Calculated properties

| Formula | Space group | System | Functional | Remark | Result |
|---|---|---|---|---|---|
| dissociation of adsorbed NH2N into adsorbed NHN and H on Ir(100) | - | - | harmonic transition-state theory on optB88-vdW//rev-vdW-DF2 | the same calculation in rev-vdW-DF2 missed its lab check on barriers | log10 of the forward rate constant in s⁻¹ (200 °C) 5.3; log10 of the forward rate constant in s⁻¹ (300 °C) 6.5; log10 of the forward rate constant in s⁻¹ (400 °C) 7.4; log10 of the backward rate constant in s⁻¹ (300 °C, per site at unit coverages) 1.5 |
| a-Ga-Zn-O (cation ratio Ga:Zn = 5:1) | - | O atom (bonded to 2 Ga and 1 Zn; 3.35 Å from the defect) at an O vacancy (charge +2; the missing O was bonded to 2 Ga and 1 Zn; nearest metals Zn at 2.2 Å, Ga at 2.4 Å, Ga at 2.9 Å, Zn at 3.3 Å and Ga at 3.3 Å) | r2SCAN meta-GGA | such values missed their lab check; a learned potential made the glass; includes a lasting rearrangement of the glass | quadrupole coupling C_Q of ¹⁷O 5.50 MHz; field-gradient asymmetry η 0.27 |
| gas-phase proton-transfer reaction Nb(CH3O)5 + N2H4 → Nb(NH2NH)(CH3O)4 + CH3OH | - | - | r²SCAN-D4//ωB97X-D3(BJ) | the same calculation in ωB97M-V missed its lab check on activation energies; the saddle lies below the separated products | activation enthalpy at 298 K (from separated reactants, singlet path) 1.0 kJ/mol |
| Ti(CH3NCH2)(N(CH3)2) adsorbed on Al-terminated Al3Ti(110) precovered with 8.6 C per nm² | - | surface cell area 1.4 nm² | r²SCAN+rVV10//rev-vdW-DF2 | the same calculation in rev-vdW-DF2 missed its lab check on clean surfaces; the surface itself rearranges; the layer rearranges into a higher form than its reference, and a lower one may exist; the layer has a lower arrangement that the search missed; may include a further rebuilding of the surface | formation energy (against Ti(s), CH4(g), NH3(g) and H2(g)) 0.33 eV |
| Al2O3 on GaN(0001) | - | Al atom (bonded to 1 H at 1.61 Å and 4 O at 1.83 to 1.99 Å; bonded to the added H; 4.7 Å into the amorphous Al2O3 from the interface at the Ga face (0001) of GaN) at interstitial H (charge -1; 4.2 Å into the amorphous Al2O3 from the interface at the Ga face (0001) of GaN) in a stack | HSE06 hybrid DFT | one small model of the interface; the glass has partly ordered | intrinsic-atomic-orbital (IAO) charge of Al (ground state) 1.16 e |
| orthorhombic silicon carbodiimide nitride | Aea2, no. 41 | iridium at the silicon position (IrSi) | G0W0@r²SCAN + r²SCAN relaxation energies | spin-orbit coupling matters here, and is left out; less sure for a partly filled d or f shell; the host's gap may be too narrow; not converged with the cell's size; not checked against measurements | transition level above valence band (+1/0) 1.89 eV; transition level above valence band (0/-1) 3.22 eV; transition level above valence band (-1/-2) 4.71 eV |
| gas-phase proton-transfer reaction SiBr2(OCH3)2 + CH3OH → SiBr(OCH3)3 + HBr | - | - | transition-state theory with Eckart tunneling on PW6B95-D3(BJ)//ωB97X-D3(BJ) | the same calculation in ωB97M-V missed its lab check on rates | log10 of the rate constant in cm³ molecule⁻¹ s⁻¹ (100 °C, high-pressure limit) -21.7; log10 of the rate constant in cm³ molecule⁻¹ s⁻¹ (200 °C, high-pressure limit) -20.2; log10 of the rate constant in cm³ molecule⁻¹ s⁻¹ (300 °C, high-pressure limit) -19.3; log10 of the rate constant in cm³ molecule⁻¹ s⁻¹ (400 °C, high-pressure limit) -18.6 |
| aqueous oxidation of the Si-B bond of SiH2(OH)-BH3⁻ (a cluster model of boron-doped silicon) by H2O2 with NH3 | - | 3 additional explicit water molecules, 1 M preassociated etchant, single-step oxidation | ωB97M-V/C-PCM//B3LYP-D4 | this method missed its lab check | Gibbs energy barrier at 25 °C (largest rise from the reactants or any minimum reached first) 115.5 kJ/mol; log10 of the Eyring rate per bond in s⁻¹ (25 °C, 1 mol/L of preassociated etchant) -7.4 |
| clean AlN(10-10) | - | surface Al atom (bonded to 3 N, and to N of the adsorbate; level with the adsorbate-free surface's top heavy atom) beside reacted SiH3(NMe2) (split into C2H8NSi (on Al and N) and H (on Al)), adsorbate coverage of 1.08 per nm² | r²SCAN ΔSCF on r²SCAN+rVV10 geometries | its lab check passed, but had no case like this; other products may be lower | core-level Al 2p3/2 binding-energy shift (relative to the substrate's own line) 0.24 eV; initial-state part of the Al 2p3/2 shift (relative to the substrate's own line) 0.09 eV; final-state (screening) part of the Al 2p3/2 shift (relative to the substrate's own line) 0.15 eV |
| interstitial Fe inside the layer in free-standing monolayer InSe | - | - | HSE06 hybrid DFT | its charges may be different centres; such values missed their lab check | transition level above valence band (+2/+1) -0.03 eV; transition level below conduction band (+2/+1) 2.30 eV; transition level relative to the vacuum level (+2/+1) -6.46 eV |
| hexagonal palladium silicide | P-62m, no. 189 | K impurity, chemical potentials bounded by the elemental phases or spontaneous vacancy formation, competing compounds not considered | RPBE on r²SCAN geometries | the same calculation in r2SCAN missed its lab check; this route is in doubt | equilibrium activation energy of diffusion by Pd vacancies, from its most stable site (Pd-rich) 3.29 eV; equilibrium activation energy of diffusion by Pd vacancies, from its most stable site (Si-rich) 1.13 eV |
| amorphous InGaZnO4 with 6.9 OH/nm² | - | band of the O-H stretch of OH bonded to Ga and Hf (one mode per cell) at the reacting site after the step O-H* + HfCl4 → O-HfCl3* + HCl, cell area 1.2 nm² | rev-vdW-DF2 | not checked against measurements; one small patch, and a learned potential made the glass; the product may have lower forms | infrared intensity (per cell, field normal to the surface) 13 km/mol |
| Si2H6 adsorption on OH- and H-covered Ge(100)-2×1, one OH and one H per dimer, all OH on the same side of the row | - | adsorbed without dissociation, 0.78/nm² | RPBE-D3//r²SCAN+rVV10 | not checked against measurements; at best metastable, as a reacted form is lower in r2SCAN+rVV10 | adsorption energy (negative if bound) -0.35 eV |
| interstitial H near the interface of nitrided SiO2 on 4H-SiC(11-20) | - | 2.3 Å into the amorphous SiO2 from interface 1, bonded to 1 N at charge +1, bonded to 1 Si at charge -1 | r2SCAN meta-GGA | one site in one model; one charge is only metastable; its depth differs with its charge; the same calculation in HSE06 missed its lab check | transition level above valence band of 4H-SiC (+1/0) 3.40 eV |
| p(2×2) asymmetric-dimer reconstruction of clean Si(100) | - | N atom (bonded to 2 C and Ta, and to Si of the surface; one of 2 alike) of intact adsorbed Ta(NtBu)(NEt2)3, adsorbate coverage of 0.42 per nm² | r²SCAN ΔSCF on r²SCAN+rVV10 geometries | not checked against measurements; at best metastable, as a reacted form is lower | core-level N 1s binding-energy shift (relative to N bonded to 2 C and Ta in gaseous Ta(NtBu)(NEt2)3) 1.27 eV; initial-state part of the N 1s shift (relative to N bonded to 2 C and Ta in gaseous Ta(NtBu)(NEt2)3) 2.82 eV; final-state (screening) part of the N 1s shift (relative to N bonded to 2 C and Ta in gaseous Ta(NtBu)(NEt2)3) -1.55 eV |
| reactant complex (RC) for the ligand-exchange reaction Zr(CH3)3Cl + Al(CH3)3 → Zr(CH3)4 + Al(CH3)2Cl in the gas phase | - | in the singlet electronic state | PBE0-D3(BJ)//ωB97X-D3(BJ) | not checked against measurements | enthalpy at 298 K relative to the separated reactants -75.5 kJ/mol |
| α-alumina | - | gold at the aluminum position (AuAl), net magnetization 1 μB (q = -1), 0 μB (q = -2) | r2SCAN meta-GGA | this method missed its lab check | transition level above valence band (-1/-2) 3.44 eV; transition level below conduction band (-1/-2) 3.71 eV |
| uncovered (0001) face of ruthenium | - | C atom (bonded to 3 H and Si) of intact adsorbed SiMeCl3, adsorbate coverage of 0.99 per nm² | PBEsol ΔSCF on r²SCAN+rVV10 geometries | its lab check passed, but had no case like this; at best metastable, as a reacted form is lower | core-level C 1s binding energy (from the Fermi level, calibrated to one measured line) 284.64 eV |
| In-Ga-Zn oxide (amorphous, 3:2:1 metal atomic ratio) | - | O atom (bonded to 2 Ga and 1 Zn; 3.20 Å from the defect) at interstitial H (charge -1; as a hydroxyl; nearest metals Ga at 2.3 Å, Ga at 2.6 Å, Zn at 2.6 Å, Ga at 2.7 Å and In at 2.9 Å) | HSE06 on r²SCAN geometries | such values missed their lab check; a learned potential made the glass; it may ionize in a larger cell; metals trap two of the electrons, and in HSE06 such forms are almost never as stable as charge +1 | quadrupole coupling C_Q of ¹⁷O 5.15 MHz |
| IrSi | Pnma | Mg on Ir's site, rich limits set by the pure elements or spontaneous vacancies, ignoring other compounds | RPBE on r²SCAN geometries | not checked against measurements | solution energy (Ir-rich, Mg from bulk Mg) 0.66 eV; solution energy (Si-rich, Mg from bulk Mg) -0.67 eV |
| 4H-SiC(0001) surface with 1 ML OH (one per outermost Si atom) | - | ordered monolayer of the silanetriol C2H8O3Si (O-H* + R-Si(OH)3 → O-Si(OH)2R* + H2O, R = ethyl), 4.88 × 10¹⁴ molecules/cm², 2 per cell | rev-vdW-DF2 | this kind of calculation missed its lab check; on the hexagonally stacked one of this polytype's two terraces; such changes were mostly too negative; the silanes aren't cross-linked; the uncoated slab has two close forms, which differ in work function | change in work function on coating (the step in the vacuum level, with no band bending) -0.17 eV |
| Ni3Al | Pm-3m | interstitial S, most stable site, S next to 6 Ni, S taken from H2S with release of H2 | PBEsol on rescaled r²SCAN geometries | not checked against measurements; run without spin, though r2SCAN would give the crystal moments | solution energy (without zero-point energy) 0.98 eV; solution energy (with zero-point energy from r2SCAN) 0.93 eV |
| P42/nmc tetragonal Hf0.5Zr0.5O2, Zn on 3.12% of cation sites, compensating O vacancies on 1.56% of O sites | - | polar-phase (111) in-plane lattice, ε∥ = +2%, this phase in its lowest-energy epitaxial orientation, single quasirandom Zr16Hf15ZnO63 supercell | r²SCAN+rVV10 | the tetragonal cell is distorted, and is tetragonal only on average | effective coordination number of O 3.2; mean bond length of O 2.133 Å |
| unsaturated Ge bond with Ge_2Si back-bonds near the SiO2/Si0.25Ge0.75(001) interface, Si0.25Ge0.75 being strain-free | - | 0.5 Å into the Si0.25Ge0.75 from interface 2, total charge 0, reaction: Ge• + HF → Ge-F + H | RPBE + transition-state theory with a kT/h prefactor | one path at one site in one model; the released atom ends up bonded, not free; not checked against measurements | log10 of the zero-point-corrected forward rate per second (at 125 °C) -0.4; log10 of the zero-point-corrected forward rate per second (at 400 °C) 5.3; log10 of the zero-point-corrected reverse rate per second (at 125 °C) -2.5; log10 of the zero-point-corrected reverse rate per second (at 400 °C) 4.1 |
| adatom of silicon on the Si-terminated (112) facet of the C11b phase of MoSi2 | - | surface reconstructed within the as-cleaved cell, lowest-energy structure found | PBEsol + transition-state theory with r²SCAN vibrations | the same calculation in r2SCAN missed its lab check on pure metals' adatoms; may depend on the cell's size; this form of the face wouldn't be stable in equilibrium | log10 of the defect's own diffusion coefficient in cm²/s at 300 °C (across [11-1]) -8.3 |
| monolayer NbOI2 in the NbOI2-type structure | - | -2% along the halogen-bridged axis, metal-oxygen chain axis held at its value, relaxed from the polar configuration | HSE06 on r²SCAN+rVV10 geometries | not checked against measurements | valence band maximum relative to the vacuum above (at Γ) -5.922 eV; conduction band minimum relative to the vacuum above (at Y) -4.156 eV |
| cubic boron nitride | - | bromine diffusing interstitially, path: the lowest for long-range travel, charge -1 | DFT (PBEsol) | not checked against measurements | migration barrier 3.66 eV |
| a-In-Ga-O (cation ratio In:Ga = 3:1) | - | In atom (bonded to 6 O at 2.13 to 2.35 Å), undefected host, quenched structure no. 6 | r2SCAN meta-GGA | such values missed their lab check, which had only other elements; a learned potential made the glass | quadrupole coupling C_Q of ¹¹⁵In 78 MHz; field-gradient asymmetry η 0.61 |
| CoCp(CO)2 adsorbed on α-cristobalite SiO2(101) with 4.9 F per nm² | - | adsorbed without dissociation, 0.61/nm² | HSE06-D3//r²SCAN+rVV10 | not checked against measurements | adsorption energy (negative if bound) -0.57 eV |
| amorphous In-Ga-Zn oxide (In:Ga:Zn = 1:3:6) | - | O atom (bonded to 4 Zn; 3.22 Å from the defect) at an O vacancy (charge +2; the missing O was bonded to 1 Ga and 2 Zn; nearest metals Zn at 2.3 Å, Zn at 2.4 Å, Zn at 2.9 Å, Ga at 3.0 Å and Ga at 3.1 Å) | r2SCAN meta-GGA | such values missed their lab check; a learned potential made the glass; includes a lasting rearrangement of the glass | quadrupole coupling C_Q of ¹⁷O 2.47 MHz; field-gradient asymmetry η 0.81 |
| initially bare ZrN(100), after adsorbing 2.4 Br per nm² | - | 0.84 nm² cell | r²SCAN+rVV10 | - | mean Bader charge before the modification (surface Zr bonded to 1 Br of the added atoms) 1.99 e; mean Bader charge after the modification (surface Zr bonded to 1 Br of the added atoms) 2.17 e; mean length of the intact back bonds to N before the modification (surface Zr bonded to 1 Br of the added atoms) 2.268 Å; mean length of the intact back bonds to N after the modification (surface Zr bonded to 1 Br of the added atoms) 2.311 Å |
| three-step thermal ALD of Rh on the Rh(111) surface with sequential [RhCl(CO)2]2, O3 and H2 exposures | - | doses: 10 Pa for 2 s then 100 Pa for 10 s then 100 Pa for 10 s, with 5 s purges | a mean-field microkinetic model on rev-vdW-DF2 (worse than guessing on published processes) | this model missed its lab check; the model has no sink for the precursor's carbon, so any that stays limits growth; by-products leave only because the model's crowding weakens their binding; unlimited, CVD-like growth from an endless supply of gas | net Rh growth per cycle (300 °C) 10 atoms/nm²; net Rh growth per cycle (400 °C) 230 atoms/nm² |